When BN (Fm-3m) is calculated with rev-vdW-DF2, the formation energy per atom is 0.39 eV per atom. As measured, BN (hexagonal (h-BN), P63/mmc) has a formation enthalpy of -250.91 kJ/mol (298 K).
We ran WC on ordered Sn0.5Ge2.5N4 (F-43m) (remark: doubtful: it includes the strain energy of another functional's geometry) and found that its formation energy per atom is -0.04 eV per atom.